First-principles data

Formula, Symmetry, System, Functional, Result
rhombohedral ordered Ba0.8Ca0.2Te, "R-3m, No. 166", 300 K, r²SCAN+rVV10, lattice thermal conductivity (a) 3.8 W/(m K); lattice thermal conductivity (b) 3.8 W/(m K); lattice thermal conductivity (c) 3.9 W/(m K)
Sr3Ta4O12, Im-3, -, r²SCAN, phonon energy below which half of the resistivity at 77 K lies 17 meV
cubic ordered AlSb0.25As0.75, "P-43m, No. 215", -, r²SCAN+rVV10 and r²SCAN, largest longitudinal e 0.08 C/m²; largest longitudinal d 0.8 pC/N; largest shear d 1.3 pC/N; size of hydrostatic d 0.0 pC/N; largest longitudinal g 8.2 mV m/N; largest thickness coupling k2 0.0 %
orthorhombic Sr2MgSbAs, "Cmc21, No. 36", 300 K, r²SCAN+rVV10, frequency below which heat is carried in 100 nm grains (50%) 56 cm-1; frequency below which heat is carried in 100 nm grains (90%) 115 cm-1
monoclinic La2SiO5, "C2/c, No. 15", -, r²SCAN, mean linear thermal expansion (1000 K) 9.4 ppm/K; mean linear thermal expansion (1300 K) 9.5 ppm/K
orthorhombic Sr2GeSe2S2, "Ama2, No. 40", 300 K, r²SCAN+rVV10, lattice thermal conductivity within one 100 nm grain (a) 0.86 W/(m K); lattice thermal conductivity within one 100 nm grain (b) 0.83 W/(m K); lattice thermal conductivity within one 100 nm grain (c) 0.88 W/(m K)
Mg2TiRh5B2, P4/mbm, holes, HSE06 + spin-orbit coupling, highest power factor over relaxation time (600 K) 0.062 ×10¹⁰ W/(m K² s); highest power factor over relaxation time (900 K) 1.2 ×10¹⁰ W/(m K² s)
otavite (CdCO3), "R-3c, No. 167", 600 K, r²SCAN, frequency below which heat is carried in 100 nm grains (50%) 72 cm-1; frequency below which heat is carried in 100 nm grains (90%) 192 cm-1
orthorhombic BaGa2Te2S2, "Cccm, No. 66", 600 K, r²SCAN+rVV10, median speed (heat carriers along the worst direction) 1.2 km/s; median lifetime (heat carriers along the worst direction) 5.1 ps
trigonal TlRaIO6, "P312, No. 149", 600 K, r²SCAN, frequency below which heat is carried in 100 nm grains (50%) 37 cm-1; frequency below which heat is carried in 100 nm grains (90%) 189 cm-1
iridarsenite (IrAs2), -, -, HSE06 + spin-orbit coupling, undoped carriers of each sign (600 K) 4.9e+14 per cm³; undoped carriers of each sign (900 K) 7.7e+16 per cm³
cubic Y4C3, "I-43d, No. 220", -, r²SCAN, rms displacement along one axis at 0 K (Y) 0.038 Å; rms displacement along one axis at 0 K (C) 0.068 Å
orthorhombic TlGeS2, "Pnma, No. 62", -, r²SCAN+rVV10, vibrational free energy (50 K) 29 meV/atom; vibrational free energy (100 K) 22 meV/atom; vibrational free energy (200 K) -4 meV/atom; vibrational free energy (298 K) -41 meV/atom; vibrational free energy (600 K) -196 meV/atom; vibrational free energy (1000 K) -461 meV/atom
trigonal Mg2ZnP2, "P3m1, No. 156", -, r²SCAN, volume 18 Å³/atom
Mg(BF4)2, C2/m, -, r²SCAN+rVV10, volume 11 Å³/atom
2H-CuGaO2, P63/mmc, -, r²SCAN, formation energy -1.5 eV/atom